First-principles data

According to LC-ωPBE-D3(BJ)/SMD//B3LYP-D4 with no outer waters, the formation of [Pb(C3H4N2)2(H2O)4]²⁺ from [Pb(C3H4N2)(H2O)4]²⁺ and C3H4N2 in water (ligand, in any protonation state: pyrazole) (remark: the same calculation in ωB97M-V/SMD missed its lab check; the method's mean absolute error on like measurements is 10.4 log units) has a common logarithm of the equilibrium binding constant at 25 °C of -0.8.
At the ωB97M-V/SMD//B3LYP-D4 with 12 explicit outer waters plus a DLPNO-CCSD(T) correction found without them level, the aqueous equilibrium [Ag(C3H4N2)(OH)] + C3H3N2⁻ ⇌ [Ag(C3H3N2)2]⁻ + H2O (ligand, in any protonation state: imidazole) (remark: the same calculation in ωB97M-V/SMD missed its lab check; the method's mean absolute error on like measurements is 2.3 log units) shows a common logarithm of the equilibrium binding constant at 25 °C of 6.0.